Computed values

## amorphous Al20.3K11Si7.1Sr5.7O55.8
r2SCAN with HSE06's shift results
remark: a learned potential made the glass
calculated band gap energy by the Tauc method: 5.25 eV
index of refraction (n) for 633 nm light: 1.586

## amorphous Ga26.4Sn11.3O62.3
r2SCAN with HSE06's shift results
remark: a learned potential made the glass
calculated band gap energy by the Tauc method: 2.64 eV
index of refraction (n) for 633 nm light: 1.961

## amorphous In26.4Si5.1W4.7O63.8
r2SCAN with HSE06's shift results
remark: a learned potential made the glass
calculated band gap energy by the Tauc method: 3.37 eV
index of refraction (n) for 633 nm light: 2.020

## amorphous Hf62Sr38 oxynitride with 21% N
r2SCAN with HSE06's shift results
remark: a learned potential made the glass
calculated band gap energy by the Tauc method: 3.99 eV
index of refraction (n) for 633 nm light: 2.063

## amorphous GePSeS (atomic ratio Ge:P:Se:S = 36:7:51:6)
r2SCAN with HSE06's shift results
remark: a learned potential made the glass; this method failed a lab check: Tauc gap, between like materials
calculated band gap energy by the Tauc method: 1.35 eV

## amorphous GeSe2S2
r2SCAN with HSE06's shift results
remark: a learned potential made the glass; this method failed a lab check: Tauc gap, between like materials
calculated band gap energy by the Tauc method: 2.14 eV

## amorphous In31.2W5.5O63.3
r2SCAN with HSE06's shift results
remark: a learned potential made the glass
calculated band gap energy by the Tauc method: 3.03 eV
index of refraction (n) for 633 nm light: 2.119

## amorphous Si20.9B5.7P5Li3.9O64.6
r2SCAN with HSE06's shift results
remark: a learned potential made the glass
calculated band gap energy by the Tauc method: 7.60 eV
index of refraction (n) for 633 nm light: 1.470

## amorphous Ta17.7Al7.2Hf4.3Mg3.6O67.2
r2SCAN with HSE06's shift results
remark: a learned potential made the glass
calculated band gap energy by the Tauc method: 4.86 eV
index of refraction (n) for 633 nm light: 1.985

## amorphous Nb19.6Ti7.3W2.3O70.7
r2SCAN with HSE06's shift results
remark: a learned potential made the glass
calculated band gap energy by the Tauc method: 4.07 eV
index of refraction (n) for 633 nm light: 2.242

## amorphous GeSeS (atomic ratio Ge:Se:S = 19:54:27)
r2SCAN with HSE06's shift results
remark: a learned potential made the glass; this method failed a lab check: Tauc gap, between like materials
calculated band gap energy by the Tauc method: 1.97 eV

## amorphous Ca40Al38Si22 oxide
r2SCAN with HSE06's shift results
remark: a learned potential made the glass
calculated band gap energy by the Tauc method: 5.79 eV
index of refraction (n) for 633 nm light: 1.651

## amorphous Ti20.7Hf12.7O66.7
r2SCAN with HSE06's shift results
remark: a learned potential made the glass
calculated band gap energy by the Tauc method: 4.11 eV
index of refraction (n) for 633 nm light: 2.290

## amorphous Hf29.1Ta3.6O67.3
r2SCAN with HSE06's shift results
remark: a learned potential made the glass
calculated band gap energy by the Tauc method: 5.01 eV
index of refraction (n) for 633 nm light: 2.112

## amorphous Si22.4Zn6.8Ti6.4O64.4
r2SCAN with HSE06's shift results
remark: a learned potential made the glass
calculated band gap energy by the Tauc method: 4.77 eV
index of refraction (n) for 633 nm light: 1.649

## amorphous Zr–Y–O–N (24.1 at.% Zr, 13.6 at.% Y, 49.9 at.% O and 12.5 at.% N)
r2SCAN with HSE06's shift results
remark: a learned potential made the glass
calculated band gap energy by the Tauc method: 3.72 eV
index of refraction (n) for 633 nm light: 2.273

## amorphous Al29.1Y7.1Hf3.1O60.6
r2SCAN with HSE06's shift results
remark: a learned potential made the glass
calculated band gap energy by the Tauc method: 5.85 eV
index of refraction (n) for 633 nm light: 1.787

## amorphous Zr53Si47 oxide
r2SCAN with HSE06's shift results
remark: a learned potential made the glass
calculated band gap energy by the Tauc method: 5.39 eV
index of refraction (n) for 633 nm light: 1.836

## amorphous Si70Ti21Al9 oxide
r2SCAN with HSE06's shift results
remark: a learned potential made the glass
calculated band gap energy by the Tauc method: 4.68 eV
index of refraction (n) for 633 nm light: 1.599

## amorphous Ta20.2La9.8Hf1.6O68.4
r2SCAN with HSE06's shift results
remark: a learned potential made the glass
calculated band gap energy by the Tauc method: 4.94 eV
index of refraction (n) for 633 nm light: 2.076

## amorphous Si18.6Al11Ca8.3O62
r2SCAN with HSE06's shift results
remark: a learned potential made the glass
calculated band gap energy by the Tauc method: 6.57 eV
index of refraction (n) for 633 nm light: 1.572

## amorphous InGeSe (atomic ratio In:Ge:Se = 6:46:48)
r2SCAN with HSE06's shift results
remark: a learned potential made the glass; this method failed a lab check: Tauc gap, between like materials
calculated band gap energy by the Tauc method: 0.809 eV

## amorphous La17.4Al15.1Hf6.2O61.2
r2SCAN with HSE06's shift results
remark: a learned potential made the glass
calculated band gap energy by the Tauc method: 5.69 eV
index of refraction (n) for 633 nm light: 1.929

## amorphous Zr22.7La12.8O64.5
r2SCAN with HSE06's shift results
remark: a learned potential made the glass
calculated band gap energy by the Tauc method: 5.17 eV
index of refraction (n) for 633 nm light: 2.117